Calculated properties

compound; symmetry; method; remark; energy relative to the P63mc phase [meV per atom]
SiC (silicon carbide); P3m1, No. 156; r²SCAN; doubtful: it includes the strain energy of another functional's geometry; 0.93